r²SCAN+rVV10 gives PuRb3Te6U2 (C2/m, No. 12) an electron band mass of 2.10 m0.

r²SCAN+rVV10 gives BrCl5RuTl2 (Fmm2, No. 42) a size of the spin moment per ruthenium atom with spin-orbit interaction included of 1.27 μB.

DFT-r2SCAN predicts that the 121Sb Mössbauer spectrum of Al2O7Rb2Sb2 (P-3m1, No. 164) has an antimony isomer shift referenced to InSb of -1.03 mm/s, an e²qQ for Sb of 14.81 mm/s, a principal EFG component V_zz at the Sb site of -33.8 ×10²¹ V/m² and an asymmetry parameter of the electric field gradient at Sb of 0.00.

DFT-r2SCAN gives MgPdRhSb (F-43m, No. 216) a G of 33.0 GPa, a modulus of elasticity in tension of 91.4 GPa, a Poisson coefficient of 0.39, a theoretical density of 9.03 g/cm³, a bulk modulus of 133 GPa and an A^U of 4.1.

DFT-r2SCAN predicts that FeNi3Pt2 (Fmmm) has a plasma energy of 4.62 eV, an RMS Fermi velocity of 3.33 ×10⁵ m/s, a product of electrical resistivity ρ and carrier mean free path λ of 11.6 ×10⁻¹⁶ Ω m², a smallest intraband plasma frequency of 3.92 eV, a maximum plasma energy ħω_p of 5.71 eV and a ρλ product along the best axis of 7.40 ×10⁻¹⁶ Ω m².

DFT-r2SCAN gives Rb4Tc6S13 (C2/c) an elastic stiffness constant C46 of 0.2 GPa.

r²SCAN shifted to the HSE06 gap predicts that Na2O8PbSe2 (R-3m, No. 166) has a photon energy hν at the 1 per micron onset of direct absorption of 5.73 eV, a computed absorption edge offset above E_g of 0.72 eV, a photon energy hν at the 10 per micron onset of direct absorption of 5.81 eV, an absorption coefficient at 589 nm from direct transitions of 0.00 per μm and a photovoltaic efficiency limit of a 0.5 μm film from direct optical transitions of 0.0 %.

DFT-r2SCAN gives Hf2TaZn6 (P6/mmm, No. 191) an average imaginary part of the interband relative permittivity (800–2500 nm) of 24.

DFT-r2SCAN gives Mg3RhSr (Pm-3m, No. 221) a C_abs/V of a small sphere in water (400–700 nm) of 19 μm²/μm³ and a C_abs/V of a small sphere in water (700–1350 nm) of 13 μm²/μm³.

r²SCAN+rVV10 gives CoAu3(NH3)6(CN)6·2H2O (P-1, No. 2) an average Bader volume of Co of 7.8 Å3, an average Bader volume of Au of 27.7 Å3, an average Bader volume of C of 11.7 Å3, an average Bader volume of O of 16.7 Å3, an average Bader volume of N of 16.4 Å3 and an average Bader volume of H of 3.0 Å3.

r²SCAN+rVV10 gives C6HCl6N (Pbcm, No. 57) a hole effective mass along b of 1.3 m0 and a hole mass parallel to the c-axis of 1.7 m0.

DFT-r2SCAN gives Ni6PdPt12 (R-3) a mean Bader effective charge Q_B of Ni of 0.47 e, a mean Bader effective charge Q_B of Pd of 0.14 e and a mean Bader effective charge Q_B of Pt of -0.25 e.

DFT-r2SCAN gives Yb2Co12P7 (P-6) a computed band gap of 0.00 eV.

DFT-r2SCAN predicts that Ir3Rh3Ta2 (Pmmm, No. 47) has an average Bader volume of Ta of 11.6 Å3, an average Bader volume of Rh of 14.6 Å3 and an average Bader volume of Ir of 16.7 Å3.

DFT-r2SCAN gives H6NaSrY (P3, No. 143) a band gap pressure coefficient of 16.2 meV/GPa, a computed band-gap deformation potential dE_g/d ln V of -0.67 eV, a computed V(∂E_g^dir/∂V) of -1.41 eV and a bulk modulus of 41.1 GPa.

DFT-r2SCAN gives PdSi3Sr2Zn4 (P-4m2, No. 115) a formation energy per atom of -0.40 eV/atom.

DFT-r2SCAN predicts that Co2Ge2U (I4/mmm, No. 139) has a plasma energy of 3.97 eV, an RMS Fermi velocity of 4.58 ×10⁵ m/s, a product of electrical resistivity ρ and carrier mean free path λ of 17.1 ×10⁻¹⁶ Ω m², a smallest intraband plasma frequency of 3.69 eV, a maximum plasma energy ħω_p of 4.49 eV and a ρλ product along the best axis of 15.1 ×10⁻¹⁶ Ω m².

r²SCAN shifted to the HSE06 gap + SOC predicts that Na2Ba2BiSb (P-6m2) has a refractive index at 589 nm (E ⊥ c) of 3.51 and a refractive index along the c axis at 589 nm of 3.64.

DFT-r2SCAN predicts that CrNi2Pt (P4/mmm) has an unscreened plasma energy of the conduction electrons of 5.03 eV, a minimum unscreened plasma energy over polarizations of 4.95 eV, a lowest plasmon energy of 22.52 eV, a Q_LSP (−ε′/ε″) at 633 nm of 0.12, a solar-weighted absorptance of an optically thick sample of 33 % and a fraction of daylight transmitted by a 10-nm-thick film of 10 %.

DFT-r2SCAN gives Ag2Au6Sb (Cmmm, No. 65) a plasma energy of 6.05 eV, an RMS Fermi velocity of 9.49 ×10⁵ m/s, a product of electrical resistivity ρ and carrier mean free path λ of 13.5 ×10⁻¹⁶ Ω m², a smallest intraband plasma frequency of 5.12 eV, a maximum plasma energy ħω_p of 7.30 eV and a ρλ product along the best axis of 8.93 ×10⁻¹⁶ Ω m².

DFT-r2SCAN predicts that Sc4Zn3Ge (R-3m) has a net magnetic moment μ of 0.00 μ_B/atom.

DFT-r2SCAN predicts that HfIn3NiRh2Zr2 (Amm2, No. 38) has a (ρλ)_max (worst transport axis) of 83.8 ×10⁻¹⁶ Ω m².

r²SCAN+U gives B2CaMnO6 (R-3, No. 148) an energy separation to the next valence band of the same spin of 0.01 eV.

DFT-r2SCAN gives Au2Hf2Zn15 (R-3m, No. 166) an average Bader volume of Hf of 16.5 Å3, an average Bader volume of Au of 21.0 Å3 and an average Bader volume of Zn of 13.9 Å3.